DFT results

PBE0-D3(BJ)//ωB97X-D3(BJ) predicts that the gas-phase dissociative ionization e⁻ + GeCl3(OiPr) → GeCl2(OiPr) + Cl⁺ + 2 e⁻ (remark: not checked against measurements) has a thermochemical threshold at 0 K of 16.78 eV.

B2GP-PLYP-D3(BJ)//ωB97X-D3(BJ) predicts that ion-pair production in the gas phase (e + HfF$_4$(OH$_2$) → H$_2$O⁺ + HfF$_4$⁻ + e) (remark: not checked against measurements) has a thermochemical threshold at 0 K of 12.84 eV.

B2GP-PLYP-D3(BJ)//ωB97X-D3(BJ) predicts that the gas-phase dissociative ionization e⁻ + GeCl3(OAc) → GeCl3⁺ + OAc + 2 e⁻ (remark: not checked against measurements) has a thermochemical threshold at 0 K of 12.25 eV.

r²SCAN-D4//ωB97X-D3(BJ) gives the gas-phase ion-pair formation e⁻ + SiCl4(NHMe2) → SiCl3(NHMe2)⁺ + Cl⁻ + e⁻ (remark: not checked against measurements) a thermochemical threshold at 0 K of 5.62 eV.